With DFT (r2SCAN), we obtain for an O atom (bonded to 1 Ga and 2 Zn; 3.65 Å from the defect) at interstitial H (charge -1; as a hydroxyl; nearest metals Ga at 2.6 Å, In at 2.9 Å, In at 3.0 Å, Ga at 3.8 Å and Zn at 3.8 Å) in a-InGaZnO4 (low density, 4.75 g/cc) (remark: not checked against measurements; a learned potential made the glass; metals trap two of the electrons, and in HSE06 such forms are almost never as stable as charge +1; without the cell's charged background, about 0.2 eV higher per unit of positive charge; with the core hole its sign may differ) an initial-state O 1s binding-energy shift (relative to its element's mean in the defect-free film) of -0.26 eV and an initial-state O 1s binding-energy shift (relative to the same atom without the defect) of -0.24 eV.